AuNiBi (F-43m), Al substituting for Ni, 1 in 8 by BLYP (remark: doubtful: it includes the strain energy of another functional's geometry) -> substitutional energy -0.7 eV
Ga2Rh2Ge (No. 164), Si-for-Ga substitution, 1-in-12 replacement by DFT (PBEsol) -> substitutional energy -0.2 eV
V5S8 (No. 12), Te-for-S substitution (site 2 of 3), 1-in-16 replacement by r2SCAN+D3(BJ)-ATM (remark: doubtful) -> substitutional energy 1.5 eV
GaIn2As2Sb (No. 119), Pb-for-In substitution, 1-in-10 replacement by PET-OMat-S (machine-learned potential) -> substitutional energy 0.8 eV
Sc2CrC2 (C2/m), Lu substituting for Sc (4-fold site), 1 in 12 by SevenNet-0 (machine-learned potential) -> substitutional energy 0.4 eV
ordered Hf0.8Ti0.2C (No. 87), Sc-for-Ti substitution, 1-in-4 replacement by r2SCAN+SOC (remark: doubtful: it includes the strain energy of another functional's geometry) -> substitutional energy 0.5 eV
ZrP2O7 (Pnnm), Si substituting for P, 1 in 8 by DFT (PBEsol) -> substitutional energy 1.0 eV
Cu3PS4 (No. 31), Fe-for-P substitution, 1-in-4 replacement by MACE-MPA-0 (machine-learned potential) -> substitutional energy -0.1 eV